Calculated properties

According to PBEsol on HSE06 geometries, interstitial C (charge -1; spin moment 1 μB; 3.1 Å into the 4H-SiC from the interface at the Si face (0001) of 4H-SiC; nearest its centre are C at 0.0 Å, C at 1.4 Å and Si at 1.8 Å) in a stack of 4H-SiC/SiO$_{2}$ heterostructure formed on the polar faces (remark: atoms' shifts narrowly missed their lab check; one small model of the interface) has an initial-state contribution to the defect-induced C 1s binding-energy shift of an atom 1.4 Å from the defect's center of -1.22 eV, an initial-state Si 2p BE shift due to the defect for the atom with the lower of 2 distinct values 1.8 Å from its center of -0.60 eV, an initial-state Si 2p core-level shift (CLS) in binding energy due to the defect for a single atom at 1.8 Å from its centre (higher in value of 2 inequivalent sites there) of -0.45 eV, an initial-state contribution to the defect-induced Si 2p binding-energy shift of an atom 1.9 Å from the defect's center of -0.65 eV, an initial-state contribution to the defect-induced C 1s binding-energy shift of an atom 2.7 Å from the defect's center of -0.49 eV and an initial-state C 1s BE shift due to the defect for the atom with the lower of 2 distinct values 2.8 Å from its center of -0.76 eV.